We ran PBE on a (221)-oriented surface of ThIr<sub>3</sub> (No. 221) (another cut) and found that its surface energy is 2.0 J/m2.

We ran PBE on a (111)-oriented surface of L12 PdCu<sub>3</sub> and found that its surface energy is 1.3 J/m2.

When the (0001) surface of CsTa2Se4 (P-6m2) (another cut) is calculated with PBE, the surface energy is 0.4 J/m2.

When a (010)-oriented surface of SrPdH (No. 63) is calculated with r²SCAN, the surface energy is 0.5 J/m2.

When a (130)-oriented surface of TiW<sub>4</sub>As<sub>4</sub> (No. 87) is calculated with r²SCAN, the surface energy is 1.6 J/m2.

When a (10-10)-oriented surface of Mg<sub>2</sub>PoTe (No. 156) is calculated with r2SCAN+rVV10, the surface energy is 0.4 J/m2.

We ran r²SCAN on a (100)-oriented surface of AcRhSi<sub>3</sub> (No. 107) and found that its surface energy is 1.1 J/m2.

We ran r2SCAN+rVV10 on a (10-1)-oriented surface of ThN<sub>2</sub>H<sub>2</sub> (No. 14) and found that its surface energy is 0.9 J/m2.

We ran r2SCAN+rVV10 on the (100) surface of La4In (I4/m) and found that its surface energy is 1.0 J/m2.

We ran r²SCAN on a (01-12)-oriented surface of Cu<sub>2</sub>Al<sub>3</sub> (No. 164) and found that its surface energy is 1.1 J/m2.

When a (11-21)-oriented surface of B<sub>2</sub>PN (No. 156) is calculated with r²SCAN (remark: may be polar), the surface energy is 0.1 J/m2.

When a (31-1)-oriented surface of monoclinic sodium azide is calculated with r2SCAN+rVV10, the surface energy is 0.4 J/m2.

When a (111)-oriented surface of YZrTe (No. 129) is calculated with PBE, the surface energy is 1.0 J/m2.

When a (331)-oriented surface of half-Heusler MgAgAs is calculated with PBE, the surface energy is 0.5 J/m2.

When the (111) surface of Zr2TcOs (Fm-3m) is calculated with r²SCAN, the surface energy is 2.7 J/m2.

We ran r²SCAN on a (111)-oriented surface of ThRhC<sub>2</sub> (No. 38) and found that its surface energy is 1.3 J/m2.

We ran r²SCAN on a (001)-oriented surface of Rb<sub>2</sub>ScAlGe<sub>2</sub> (No. 115) and found that its surface energy is 0.1 J/m2.

We ran r2SCAN+rVV10 on the (110) surface of V3AlH (Pm-3m) and found that its surface energy is 3.0 J/m2.

We ran r²SCAN on the (141) surface of Pt3P2 (Ibam) and found that its surface energy is 1.0 J/m2.

We ran r²SCAN on a (10-11)-oriented surface of MgAu<sub>2</sub>Ga (No. 194) and found that its surface energy is 1.0 J/m2.

We ran r²SCAN on a (100)-oriented surface of half-Heusler MgCuSb and found that its surface energy is 0.9 J/m2.

We ran PBE on a (0001)-oriented surface of ScNbN<sub>2</sub> (No. 194) and found that its surface energy is 2.9 J/m2.

When the (001) surface of CaHf4Pd3 (P4/mmm) is calculated with r²SCAN, the surface energy is 0.9 J/m2.

We ran r²SCAN on a (001)-oriented surface of chalcopyrite-type NaPN<sub>2</sub> and found that its surface energy is 1.9 J/m2.

When a (10-13)-oriented surface of CuScS<sub>2</sub> (No. 156) is calculated with r2SCAN+rVV10, the surface energy is 0.8 J/m2.

When a (112)-oriented surface of AcIrSi (No. 109) is calculated with r²SCAN, the surface energy is 1.0 J/m2.

When a (100)-oriented surface of LaRhSb (No. 62) is calculated with r2SCAN+rVV10, the surface energy is 1.2 J/m2.

We ran r2SCAN+rVV10 on a (100)-oriented surface of TlPb<sub>2</sub>Br<sub>4</sub>Cl<sub>3</sub> (No. 12) and found that its surface energy is 0.2 J/m2.

We ran r2SCAN+rVV10 on the (20-1) surface of OsGe2 (C2/m) and found that its surface energy is 1.5 J/m2.

When a (011)-oriented surface of CaAuSi (No. 44) is calculated with r²SCAN, the surface energy is 0.8 J/m2.

We ran r2SCAN+rVV10 on a (150)-oriented surface of β-ZrNiH (No. 63) (no spin) and found that its surface energy is 1.9 J/m2.

We ran r²SCAN on a (101)-oriented surface of LiMo<sub>6</sub>S<sub>8</sub> (No. 1) (remark: perhaps lowered by a distortion) and found that its surface energy is 0.5 J/m2.